Computed values

crystal & space group & theory & result \\
\hline
Ge$_2$MnNi$_3$ & P2$_1$/m & r2SCAN meta-GGA & mass density 8.29 g cm⁻³; formation energy with respect to competing phases 28 meV/atom; cohesive energy E$_c$ 4.43 eV atom⁻¹; electronic DOS g(E$_F$) 0.51 per eV per atom \\
FeO$_6$SrTe & C2 & r²SCAN+U & mass density 4.93 g cm⁻³; formation energy with respect to competing phases 17 meV/atom \\
Cs2Ga2Sb2O7 & P-3m1 & r2SCAN meta-GGA & mass density 4.74 g cm⁻³; formation energy with respect to competing phases -38 meV/atom; cohesive energy E$_c$ 4.31 eV atom⁻¹ \\
inverse Heusler AlCoFe$_2$ & - & r2SCAN meta-GGA & mass density 7.06 g cm⁻³; formation energy with respect to competing phases 70 meV/atom; cohesive energy E$_c$ 4.63 eV atom⁻¹; electronic DOS g(E$_F$) 0.80 per eV per atom \\
K$_2$O$_8$Se$_2$Sn & R$\bar{3}$m & r2SCAN meta-GGA & mass density 4.10 g cm⁻³; formation energy with respect to competing phases 175 meV/atom; cohesive energy E$_c$ 3.79 eV atom⁻¹ \\
Ni$_2$Re & Immm & r2SCAN meta-GGA & mass density 14.28 g cm⁻³; formation energy with respect to competing phases 61 meV/atom; cohesive energy E$_c$ 5.61 eV atom⁻¹; electronic DOS g(E$_F$) 0.42 per eV per atom \\
Hg$_{17}$InMg$_{18}$S$_{36}$ & C2 & r²SCANh & mass density 4.87 g cm⁻³; formation energy with respect to competing phases 48 meV/atom \\
C$_3$TlZr$_4$ & P6$_3$/mmc & r2SCAN meta-GGA & mass density 7.94 g cm⁻³; formation energy with respect to competing phases 1 meV/atom; cohesive energy E$_c$ 6.86 eV atom⁻¹; electronic DOS g(E$_F$) 0.23 per eV per atom \\
Ag$_6$GaMg$_3$ & P4mm & r2SCAN meta-GGA & mass density 7.45 g cm⁻³; formation energy with respect to competing phases 33 meV/atom; cohesive energy E$_c$ 2.63 eV atom⁻¹; electronic DOS g(E$_F$) 0.28 per eV per atom \\
H$_6$MnNaSr & F$\bar{4}$3m & r2SCAN meta-GGA & mass density 2.81 g cm⁻³; formation energy with respect to competing phases -15 meV/atom; cohesive energy E$_c$ 2.58 eV atom⁻¹ \\
O$_7$Pa$_2$Pb$_2$ & P1 & r2SCAN meta-GGA & mass density 8.55 g cm⁻³; formation energy with respect to competing phases 60 meV/atom; cohesive energy E$_c$ 6.33 eV atom⁻¹ \\
C$_5$O$_{16}$Ti$_3$ & P1 & r²SCANh & mass density 2.78 g cm⁻³ \\